Calculated properties

zinc-blende Ge₀.₅Si₀.₅, K substituting for Ge
functional: hybrid DFT (HSE06)
nearest-neighbor K-Si distance (charge state -1): 2.77 Å
off-center displacement of K (charge state -1): 1.38 Å